DFT results

Q: What does PBEsol+DMFT give for a Cd-for-Sn substitution in CrRu₂Sn [#166] (1 in 8)?
A: The highest long-lived on-site d-electron moment in the paramagnetic (PM) phase is 2.629 μ_B and the largest instantaneous d-electron local moment is 3.044 μ_B.